Simulation summary

Compound	Space group	System	Functional	H⁺ interstitial formation energy at the valence band edge [eV]
Bi₃O₂S₃	#139	hydrogen interstitial defect	r²SCAN+rVV10, against HSE06's band edges	0.39
RbNa₂Bi	#59	hydrogen interstitial defect	r²SCAN+rVV10, against HSE06's band edges	0.80
NbRhSn	F-43m	interstitial H	r²SCAN+rVV10, against HSE06's band edges	0.43
Sb₂SiTe₄	#166	hydrogen interstitial defect	r²SCAN+rVV10, against HSE06's band edges	1.03
BiRhTe	#198	hydrogen interstitial defect	r²SCAN+rVV10, against HSE06's band edges	0.78
HgGaSbTe	R3m	interstitial H	r²SCAN+rVV10, against HSE06's band edges	1.45